First-principles data

alpha-GeSe (Pnma, no. 62), Ge-site vanadium | r²SCAN+rVV10 | QTAIM charge of the V atom with the defect in the 0 charge state: 1.19 e | QTAIM charge of the V atom with the defect in the -2 charge state: 1.10 e